DFT results

According to r2SCAN+D3(BJ), rhombohedral FeCl2F6 [R-3] (at 1.5 GPa) has a net spin moment of 0.22 μB per atom.
According to r²SCAN, orthorhombic V2Ni5Pd5 [Pmmm] (on the lattice of Nb2Ni5Pd5) (remark: doubtful) has a net spin moment of 0.05 μB per atom.